DFT results

Compound  Symmetry  Theory  Result
RbTlSe2H2  #87  r2SCAN+rVV10  average net Bader charge per Rb atom 0.81 e; average net Bader charge per Tl atom 0.55 e; average net Bader charge per H atom -0.11 e; average net Bader charge per Se atom -0.57 e
IrBaO3  #166  r²SCAN  average net Bader charge per Ba atom 1.64 e; average net Bader charge per Ir atom 1.66 e; average net Bader charge per O atom -1.10 e
NpBaS3  #62  r2SCAN+rVV10  average net Bader charge per Ba atom 1.52 e; average net Bader charge per Np atom 2.04 e; average net Bader charge per S atom -1.19 e
Co2Mn2GeSi  #26  r²SCAN  average net Bader charge per Mn atom 0.74 e; average net Bader charge per Co atom -0.55 e; average net Bader charge per Ge atom -0.42 e; average net Bader charge per Si atom 0.04 e
C9H12CuN4O4  #2  r2SCAN+rVV10  average net Bader charge per Cu atom 1.19 e; average net Bader charge per C atom 0.53 e; average net Bader charge per O atom -1.26 e; average net Bader charge per N atom -1.05 e; average net Bader charge per H atom 0.27 e
PtCs2TeSe  #44  r2SCAN+rVV10  average net Bader charge per Cs atom 0.75 e; average net Bader charge per Pt atom -0.34 e; average net Bader charge per Te atom -0.45 e; average net Bader charge per Se atom -0.72 e
Al2Cu  #139  r²SCAN  average net Bader charge per Cu atom -1.12 e; average net Bader charge per Al atom 0.56 e
C14H18MgO6  P21/c  r2SCAN+rVV10  average net Bader charge per Mg atom 1.78 e; average net Bader charge per H atom 0.05 e; average net Bader charge per C atom 0.36 e; average net Bader charge per O atom -1.28 e
AlBa2SiP  #11  r2SCAN+rVV10  average net Bader charge per Ba atom 1.30 e; average net Bader charge per Al atom 1.53 e; average net Bader charge per Si atom -2.15 e; average net Bader charge per P atom -1.97 e
AgLaGeTe3  #11  r2SCAN+rVV10  average net Bader charge per Ag atom 0.06 e; average net Bader charge per La atom 1.69 e; average net Bader charge per Ge atom 0.53 e; average net Bader charge per Te atom -0.76 e
Pb3LiK3O8  #166  r²SCAN  average net Bader charge per K atom 0.85 e; average net Bader charge per Li atom 0.91 e; average net Bader charge per Pb atom 2.03 e; average net Bader charge per O atom -1.19 e
AlMg3Y4  #166  r²SCAN  average net Bader charge per Y atom 1.13 e; average net Bader charge per Mg atom -0.66 e; average net Bader charge per Al atom -2.56 e